DFT results

Within DD-RSH-CAM, a Re substitutional on Ga (Re_Ga) in GaAl3P4 in P-43m (chemically ordered alloy) is found to have a distance between Re and its nearest neighbor P in the +2 charge state of 2.31 Å, a Δr(Re) from the lattice site, q = +2 of 0.02 Å, a distance between Re and its nearest neighbor P in the +1 charge state of 2.31 Å, a Δr(Re) from the lattice site, q = +1 of 0.01 Å, a distance between Re and its nearest neighbor P in the 0 charge state of 2.31 Å and a Δr(Re) from the lattice site, q = 0 of 0.00 Å.